DFT results

| Compound | Symmetry | System | Functional | Remark | Unit-cell parameter a [Å] | Lattice parameter c [Å] | Mass density [g/cm3] | Mean nearest-neighbour distance [Å] | d_min(In–first shell) [Å] | Longest In–neighbour distance in the first coordination sphere [Å] |
|---|---|---|---|---|---|---|---|---|---|---|
| tetragonal Np2Ni2In | No. 127 | +1.2% uniaxial strain along [110] | DFT-PBEsol | not the ground state | 7.067 | 3.693 | 12.72 | 2.734 | 2.739 | 2.760 |